First-principles data

crystal & system & functional & remark & binding energy of occupied level 21 (counted from the highest, with levels of like energy grouped) [eV] & binding energy of occupied level 22 (counted from the highest, with levels of like energy grouped) [eV] & binding energy of occupied level 23 (counted from the highest, with levels of like energy grouped) [eV] & binding energy of occupied level 24 (counted from the highest, with levels of like energy grouped) [eV] & binding energy of occupied level 25 (counted from the highest, with levels of like energy grouped) [eV] & binding energy of occupied level 26 (counted from the highest, with levels of like energy grouped) [eV] \\
\hline
gaseous Ge(OH)(iPr-amd) & name: (N,N'-diisopropylacetamidinato)(hydroxo)germanium & G0W0@ωB97X-D3(BJ)//ωB97X-D3(BJ) & not checked against measurements & 20.4 & 22.5 & 23.7 & 23.8 & 25.2 & 27.0 \\